- MgAu₂HfO₄ [P2/c], O-site N (NO): the study of a defect in HSE06 (with r2SCAN's lattice and size correction) acceptor transition level of the defect above the valence band maximum (HSE06) 0.12 eV, HSE06 trap depth of the deepest defect level, relative to the nearest band edge 0.12 eV
- KScTe₂ [R-3m], Sc-site Mg (MgSc): a hydrogen-like model (on r2SCAN's band mass) (remark: a hydrogen-like estimate) acceptor transition level of the defect above the valence band maximum (HSE06) 0.03 eV, HSE06 trap depth of the deepest defect level, relative to the nearest band edge 0.03 eV
- ordered Hf₀.₅Ti₀.₅O₂ [P-1], H interstitial (Hᵢ): the study of a defect in HSE06 (on r2SCAN's structures) acceptor transition level of the defect above the valence band maximum (HSE06) 4.80 eV, HSE06 trap depth of the deepest defect level, relative to the nearest band edge 1.01 eV, HSE06 donor ionisation energy of interstitial hydrogen (level below EC) 1.01 eV
- CuMg₄Zn₁₂Be₂AlTe₂₀ [I-4], Zn-site Li (LiZn): the study of a defect in HSE06 (with r2SCAN's lattice and size correction) acceptor transition level of the defect above the valence band maximum (HSE06) 0.30 eV, HSE06 trap depth of the deepest defect level, relative to the nearest band edge 0.30 eV
- alpha-phosphorus heptasulfide, S-site Cl (ClS): the study of a defect in HSE06 (with r2SCAN+rVV10's lattice and size correction) acceptor transition level of the defect above the valence band maximum (HSE06) 1.95 eV, HSE06 trap depth of the deepest defect level, relative to the nearest band edge 1.48 eV, HSE06 donor transition level of the dopant below the conduction-band minimum 1.48 eV
- Ba₄Ti₁₁O₂₆ [P1], Ti-site Sb (SbTi): the study of a defect in HSE06 (with r2SCAN's lattice and size correction) acceptor transition level of the defect above the valence band maximum (HSE06) 3.34 eV, HSE06 trap depth of the deepest defect level, relative to the nearest band edge 0.93 eV, antimony donor binding energy below the conduction band edge with the HSE06 hybrid functional 0.93 eV
- molybdenum ditelluride [P6₃/mmc], Te-site Br (BrTe): the study of a defect in HSE06 (with r2SCAN+rVV10's lattice and size correction) acceptor transition level of the defect above the valence band maximum (HSE06) 1.12 eV, HSE06 trap depth of the deepest defect level, relative to the nearest band edge 0.41 eV, bromine donor binding energy below the conduction band edge with the HSE06 hybrid functional 0.41 eV
- SrPb₂NdGaTi₃O₁₂ [P1], Ti-site Al (AlTi): the study of a defect in HSE06 (on r2SCAN's structures) (remark: 4f levels left out) acceptor transition level of the defect above the valence band maximum (HSE06) 0.02 eV, HSE06 trap depth of the deepest defect level, relative to the nearest band edge 0.02 eV
- CaHgMo2O8 [P21/c], interstitial H: the study of a defect in HSE06 (with r2SCAN+rVV10's lattice and size correction) acceptor transition level of the defect above the valence band maximum (HSE06) 3.91 eV, HSE06 trap depth of the deepest defect level, relative to the nearest band edge 1.35 eV, HSE06 donor ionisation energy of interstitial hydrogen (level below EC) 1.35 eV, HSE06 formation energy of H_i⁺ at the VBM (H₂ gas reference) -2.06 eV
- In₈SeS₅Cl₆ [P31m], vacancy on the S sublattice (VS): the study of a defect in HSE06 (with r2SCAN+rVV10's lattice and size correction) acceptor transition level of the defect above the valence band maximum (HSE06) 2.35 eV, energy distance from the S vacancy's deepest charge transition level to the closer band edge with the HSE06 hybrid functional 0.49 eV, depth of the defect donor level from the conduction band edge (HSE06 hybrid functional) 1.92 eV
- SiTeS [P-1], Te vacancy: the study of a defect in HSE06 (with r2SCAN+rVV10's lattice and size correction) acceptor transition level of the defect above the valence band maximum (HSE06) 2.29 eV, HSE06 trap depth of the deepest defect level, relative to the nearest band edge 0.25 eV
- Ba4Ta2O9 [P63/m], F on O's site: the study of a defect in HSE06 (on r2SCAN's structures) acceptor transition level of the defect above the valence band maximum (HSE06) 5.06 eV, HSE06 trap depth of the deepest defect level, relative to the nearest band edge 0.64 eV, HSE06 donor transition level of the dopant below the conduction-band minimum 0.64 eV
- ilmenite-type TiSnO3 [R-3], interstitial H: the study of a defect in HSE06 (with r2SCAN+rVV10's lattice and size correction) acceptor transition level of the defect above the valence band maximum (HSE06) 1.65 eV, HSE06 trap depth of the deepest defect level, relative to the nearest band edge 0.71 eV, HSE06 donor ionisation energy of interstitial hydrogen (level below EC) 0.71 eV, HSE06 formation energy of H_i⁺ at the VBM (H₂ gas reference) 0.11 eV
- Sr₃Hg₁₂TeS₁₄ [C2], vacancy on the S sublattice (VS): the study of a defect in HSE06 (with r2SCAN+rVV10's lattice and size correction) acceptor transition level of the defect above the valence band maximum (HSE06) 1.93 eV, distance of the deepest anion-vacancy transition level from the closest band edge in HSE06 0.23 eV
- Cu₂CdGe₃S₈ [P2], vacancy on the S sublattice (VS): the study of a defect in HSE06 (on r2SCAN's structures) acceptor transition level of the defect above the valence band maximum (HSE06) 1.06 eV, distance of the deepest anion-vacancy transition level from the closest band edge in HSE06 0.98 eV
- CdZn₄Te₄S [Imm2], Zn-site In (InZn): the study of a defect in HSE06 (with r2SCAN+rVV10's lattice and size correction) acceptor transition level of the defect above the valence band maximum (HSE06) 1.95 eV, HSE06 trap depth of the deepest defect level, relative to the nearest band edge 0.09 eV, indium donor binding energy below the conduction band edge with the HSE06 hybrid functional 0.09 eV